First-principles data

Q: What does PBEsol ΔSCF on r2SCAN+rVV10 geometries give for a C atom (in C2H5Zn; bonded to 2 H, C and Zn) of the adsorbed product of the step O-H* + ZnEt2 → O-ZnEt* + C2H6 on hydroxylated anatase TiO2(001), with 4.7 terminal OH per nm² (coverage 0.78 per nm²) (remark: not checked against measurements; the real surface's full reconstruction is left out; the product may have lower forms)?
A: The core-level C 1s binding-energy shift (relative to C bonded to 2 H, C and Zn in gaseous ZnEt2) is -0.56 eV.

Q: What does r2SCAN ΔSCF on r2SCAN+rVV10 geometries give for a C atom (in C4H10Al; bonded to 3 H and C; one of 2 alike) of reacted AlEt3 (split into C4H10Al (on O) and C2H5 (on Mo)) on O(2×1)/Mo(110) with threefold-hollow adsorption at θ_O = 0.5 (adsorbate coverage of 0.89 per nm²) (remark: not checked against measurements; other products may be lower)?
A: The core-level C 1s binding-energy shift (relative to C bonded to 3 H and C in gaseous AlEt3, after adding the adsorbate-free surface's work function) is -1.03 eV, the initial-state part of the C 1s shift (relative to C bonded to 3 H and C in gaseous AlEt3, after adding the adsorbate-free surface's work function) is 0.80 eV and the final-state (screening) part of the C 1s shift (relative to C bonded to 3 H and C in gaseous AlEt3, after adding the adsorbate-free surface's work function) is -1.83 eV.

Q: What does r2SCAN ΔSCF on r2SCAN+rVV10 geometries give for a C atom (in C4H12N2Zr; bonded to 3 H and N; one of 4 alike) of the adsorbed product of the step O-H* + O-Zr(NMe2)3* → (O)2Zr(NMe2)2* + HNMe2 (earlier: Zr(NMe2)4 binds at O-H and loses NMe2 as HNMe2) on SiO2 (amorphous, 4.1 surface OH per nm²) (adsorbate coverage of 0.69 per nm²) (remark: not checked against measurements; one small patch, and a learned potential made the glass; the surface is metastable, as it has a lower form; the product may have lower forms)?
A: The C 1s CLS (reference: C coordinated to 3 H and 1 N in a free Zr(NMe2)4 molecule) is 0.19 eV, the initial-state component of the C 1s chemical shift with respect to carbon bonded to 3 H and one N in gaseous tetrakis(dimethylamino)zirconium is 0.60 eV and the final-state (screening) part of the C 1s shift (relative to C bonded to 3 H and N in gaseous Zr(NMe2)4) is -0.41 eV.

Q: What does PBEsol ΔSCF on r2SCAN+rVV10 geometries give for a C atom (bonded to 3 H and C; one of 3 alike) of intact adsorbed GaEt3 on amorphous Si3N4 with 4.3 NH2 and 4.3 NH per nm² (coverage 0.86 per nm²) (remark: not checked against measurements; one small patch, and a learned potential made the glass; the surface is metastable, as it has a lower form)?
A: The C 1s binding energy shift relative to C bonded to 3 H and C in gas-phase GaEt3 is -1.69 eV.

Task: estimate the HSE06 ΔSCF on r2SCAN+rVV10 geometries result for a C atom (in C10H24MoN3; bonded to N and 3 C; one of 2 alike) of the adsorbed product of the step O-H* + Mo(NtBu)2(NMe2)2 → O-Mo(NtBu)2(NMe2)* + HNMe2 on α-Al2O3 (0001) (hydroxylated, bridging OH: 15.3 nm⁻²) (adsorbate coverage of 0.73 per nm²) (remark: not checked against measurements; the product may have lower forms).
Answer: core-level C 1s binding-energy shift (relative to C bonded to N and 3 C in gaseous Mo(NtBu)2(NMe2)2) -0.48 eV

Task: estimate the HSE06 ΔSCF on r2SCAN geometries result for B on Si's site next to interstitial C in 4H-SiC (P63mc) (4H polytype, charge -1, on the Si site with 4 C at 1.88 to 1.89 Å, atom: C with 1 B at 1.48 Å and 2 C at 1.60 Å, part of the defect) (remark: such values missed their lab check).
Answer: C 1s XPS chemical shift vs. the mean of all carbon sites in the defect-free crystal -0.70 eV

Task: estimate the PBEsol ΔSCF on r2SCAN+rVV10 geometries result for a C atom (bonded to H, O and 2 C) of intact adsorbed iPrOH on monoclinic ZrO2(-111) hydroxylated to 4.5 bridged OH groups/nm² (adsorbate coverage of 0.75 per nm²) (remark: not checked against measurements; a bond of the surface opens).
Answer: core-level C 1s binding-energy shift (relative to C bonded to H, O and 2 C in gaseous iPrOH) -0.95 eV

Q: What does HSE06 ΔSCF on r2SCAN+rVV10 geometries give for a C atom (in C2F3O2; bonded to 2 O and C) of the adsorbed product of the step OH* + CF3COOH → O2CCF3* + H2O on hydroxylated m-HfO2(-111) with terminal and bridging OH coverages of 2.3 and 2.3 nm⁻² (adsorbate coverage of 0.76 per nm²) (remark: not checked against measurements; the product may have lower forms; less sure, as electrons probably drifted into a level that the hole pulls down)?
A: The C 1s core-electron binding energy shift (ΔCEBE) relative to C bound to 2 O and C in an isolated CF3COOH molecule is -2.03 eV.

Task: estimate the PBEsol ΔSCF on r2SCAN+rVV10 geometries result for a C atom (in C4H11OSi; bonded to 2 H, O and C) of reacted SiMe3(OEt) (split into C4H11OSi (on Ru) and CH3 (on Ru)) on clean Ru(0001) (adsorbate coverage of 0.99 per nm²) (remark: not checked against measurements; other products may be lower).
Answer: core-level C 1s binding-energy shift (relative to C bonded to 2 H, O and C in gaseous SiMe3(OEt), after adding the adsorbate-free surface's work function) -1.21 eV

Q: What does PBEsol ΔSCF on r2SCAN+rVV10 geometries give for a C atom (bonded to 3 H and C) of intact adsorbed BuNH2 on Si(100)-(2×1) with two Cl atoms per dimer, one at each end (adsorbate coverage of 0.85 per nm²) (remark: not checked against measurements)?
A: The core-level C 1s binding-energy shift (relative to C bonded to 3 H and C in gaseous BuNH2) is -0.20 eV.

Task: estimate the RPBE ΔSCF on r2SCAN+rVV10 geometries result for a C atom (bonded to O, and to Co of the surface) of intact adsorbed CO on bare CoSi2(111), ending in a Si-Co-Si trilayer (coverage 0.91 per nm²) (remark: not checked against measurements).
Answer: ΔE_B(C 1s) relative to O-bonded C in CO gas with the surface's pre-adsorption work function added -5.21 eV

Task: estimate the RPBE ΔSCF on r2SCAN+rVV10 geometries result for a C atom (in CO; bonded to O, and to 3 Rh of the surface; one of 2 alike) of reacted dicobalt hexacarbonyl tert-butylacetylene (split into C10H10Co2O4 (on Rh) and 2 × CO (on Rh)) on clean Rh(111) (adsorbate coverage of 1.01 per nm²) (remark: not checked against measurements; other products may be lower).
Answer: core-level C 1s binding-energy shift (relative to C bonded to O and Co in gaseous CCTBA, after adding the adsorbate-free surface's work function) -2.65 eV

Q: What does r2SCAN ΔSCF on HSE06 geometries give for a C atom (bonded to 3 Si at 1.98 to 2.00 Å; 0.0 Å from the defect's centre; 0.4 Å into the amorphous SiO2 from the interface at the Si face (0001) of 4H-SiC) at a C dangling bond (backed by three Si, a C adatom over a second-layer C) (charge 0; spin moment 1 μB; 0.4 Å into the amorphous SiO2 from the interface at the Si face (0001) of 4H-SiC) in a stack of nitrided 4H-SiC/SiO2 stack with (0001) and (000-1) interfaces (remark: atoms' shifts narrowly missed their lab check; one small model of the interface; the mean of any spin-split line)?
A: The defect-induced shift in the C 1s binding energy of the same atom is -0.05 eV.

Q: What does RPBE ΔSCF on r2SCAN+rVV10 geometries give for a C atom (bonded to H and 2 C, and to Ir of the surface; C-C 1.42 to 1.47 Å, C-surface Ir 2.30 Å; one of 2 alike) of intact adsorbed benzene on (111) surface of iridium with 25% of its fcc hollows occupied by oxygen in a 2×2 superstructure (adsorbate coverage of 0.98 per nm²) (remark: not checked against measurements; a bond of the surface opens)?
A: The core-level C 1s binding-energy shift (relative to C bonded to H and 2 C in gaseous C6H6, after adding the adsorbate-free surface's work function) is -0.46 eV.

Task: estimate the RPBE ΔSCF on r2SCAN+rVV10 geometries result for a C atom (in C4F3; bonded to C, and to 2 Ru and Al of the surface) of reacted hexafluorobutadiene (split into 3 × F (on Al and Ru) and C4F3 (on Al and Ru)) on bare RuAl (110) substrate (adsorbate coverage of 1.00 per nm²) (remark: not checked against measurements; other products may be lower).
Answer: C 1s core-level shift relative to C bonded to 2 F and one C in gas-phase C4F6 after adding the work function of the adsorbate-free surface -7.79 eV

Task: estimate the r2SCAN ΔSCF on r2SCAN+rVV10 geometries result for a C atom (bonded to 3 H and C; one of 4 alike) of intact adsorbed SiH3(NiPr2) on bare NiAl (110) substrate (adsorbate coverage of 1.08 per nm²) (remark: not checked against measurements; partly dissociated, with a bond stretched by over 18%; the hole is probably overscreened in this small cell).
Answer: C 1s core-level shift relative to C bonded to 3 H and one C in gas-phase SiH3(NiPr2) after adding the work function of the adsorbate-free surface -0.93 eV and ΔBE_final-state(C 1s) relative to C bonded to 3 H and C in SiH3(NiPr2)(g) after adding Φ of the adsorbate-free surface -1.75 eV

Q: What does PBEsol ΔSCF on r2SCAN+rVV10 geometries give for a C atom (in C2H5O3Zn; bonded to 2 H, C and Zn) of the adsorbed product of the step O-ZnEt* + O3 → O-Zn(CH2CH2-OOOH)* (earlier: ZnEt2 binds at O-H and loses Et as C2H6) on hydroxylated (0001) surface of wurtzite ZnO with 5.6 bridging OH groups per nm² (adsorbate coverage of 0.92 per nm²) (remark: not checked against measurements; the slab has an unscreened polarization field; the product may have lower forms)?
A: The core-level C 1s binding-energy shift (relative to C bonded to 2 H, C and Zn in gaseous ZnEt2) is -2.08 eV.

Task: estimate the PBEsol ΔSCF on r2SCAN+rVV10 geometries result for a C atom (bonded to 3 H and N; one of 2 alike) of intact adsorbed SiMe3(NMe2) on clean W(110) (adsorbate coverage of 0.88 per nm²) (remark: not checked against measurements).
Answer: C 1s core-level shift vs. C bound to 3 H and N in gas-phase DMATMS after adding the work function of the adsorbate-free surface -0.59 eV

Q: What does RPBE ΔSCF on r2SCAN+rVV10 geometries give for a C atom (bonded to 3 F and C; one of 2 alike) of intact adsorbed hexafluoroacetylacetone (enol) on NiSi(010) (clean surface, Pnma indexing, b = shortest axis) (adsorbate coverage of 0.89 per nm²) (remark: not checked against measurements; the thin slab distorts; the surface is metastable, as it has a lower form)?
A: The core-level C 1s binding-energy shift (relative to C bonded to 3 F and C in gaseous Hhfac, 1.32, 1.34, 1.35 and 1.54 Å from its heavy neighbours, after adding the adsorbate-free surface's work function) is -2.20 eV.

Q: What does r2SCAN ΔSCF on r2SCAN+rVV10 geometries give for a C atom (bonded to O and 2 C; one of 2 alike) of intact adsorbed acetylacetone (enol) on bare InP (110) substrate (adsorbate coverage of 0.68 per nm²) (remark: not checked against measurements; less sure, as electrons probably drifted into a level that the hole pulls down)?
A: The C 1s core-level shift relative to C bonded to O and 2 C in gas-phase Hacac (heavy-atom neighbors at 1.25, 1.43 and 1.50 Å) is -0.98 eV and the final-state (screening) part of the C 1s shift (relative to C bonded to O and 2 C in gaseous Hacac, 1.25, 1.43 and 1.50 Å from its heavy neighbours) is -2.55 eV.